Calculated properties

DFT-r2SCAN gives a (001)-oriented surface of Fe5Ni7 in P4/mmm an E_surf of 2.53 J/m^2.
DFT-r2SCAN predicts that a (110)-oriented surface of barium calcium tungstate (Ba2CaWO6) in I4/m has an E_surf of 1.05 J/m^2.
r2SCAN+rVV10 gives a (321)-oriented surface of Rb2Pb2S3 in I213 (remark: may be polar) an E_surf of 0.37 J/m^2.
DFT-r2SCAN gives the (116) surface of ZnIn2SnP4 in I-4 (remark: may be polar) an E_surf of 0.93 J/m^2.
DFT-r2SCAN predicts that a (221)-oriented surface of B20 ruthenium monosilicide (remark: may be polar) has an E_surf of 2.49 J/m^2.
r2SCAN+rVV10 predicts that a (102)-oriented surface of MgCdZn2Te4 in I-42m has an E_surf of 0.42 J/m^2.
DFT-r2SCAN predicts that the (131) surface of Mg3V2O8 in Cmce has an E_surf of 0.96 J/m^2.
r2SCAN+rVV10 gives the (011) surface of Zn3(AsO4)2·4H2O in P-1 an E_surf of 0.60 J/m^2.
DFT-r2SCAN gives a (101)-oriented surface of SrEr2S4 in Pnma an E_surf of 0.80 J/m^2.
r2SCAN+rVV10 predicts that a (001)-oriented surface of C22H4O2F8 in P-1 has an E_surf of 0.11 J/m^2.
DFT-PBEsol predicts that a (101)-oriented surface of TaFeGe in Pnma (without spin polarization) has an E_surf of 2.36 J/m^2.
DFT-r2SCAN gives a (110)-oriented surface of NaAg3O2 in Ibam an E_surf of 0.62 J/m^2.
DFT-r2SCAN gives a (011)-oriented surface of Rb2PbS2 in P21/c an E_surf of 0.19 J/m^2.
DFT-r2SCAN gives a (001)-oriented surface of MgSb2(PO4)2(OH)2 in P1 (remark: perhaps lowered by a distortion) an E_surf of 0.74 J/m^2.
r2SCAN+U gives a (001)-oriented surface of Li4Ni3O3F4 in I4/mmm an E_surf of 0.45 J/m^2.
DFT-r2SCAN gives a (010)-oriented surface of orthorhombic calcium ferrate(IV) an E_surf of 0.99 J/m^2.
DFT-r2SCAN gives a (110)-oriented surface of Th6Mn23-type Hf6Co23 an E_surf of 2.52 J/m^2.
DFT-r2SCAN gives a (110)-oriented surface of Mg2AsN3 in Cmc21 an E_surf of 1.68 J/m^2.
DFT-r2SCAN predicts that a (110)-oriented surface of Rh7Pt in Fm-3m has an E_surf of 2.58 J/m^2.
DFT-r2SCAN gives a (101)-oriented surface of PmCu in Cmcm an E_surf of 1.07 J/m^2.
DFT-r2SCAN predicts that a (001)-oriented surface of SrCaPb6 in P4/mmm has an E_surf of 0.47 J/m^2.
DFT-r2SCAN gives a (100)-oriented surface of Ba3SrSb2O9 in P-1 an E_surf of 1.00 J/m^2.
DFT-r2SCAN gives the (100) surface of Ca6NbO8 in Fm-3m (remark: may be polar) an E_surf of 0.81 J/m^2.
DFT-r2SCAN gives the (110) surface of SnNb2O6 in C2/c an E_surf of 0.69 J/m^2.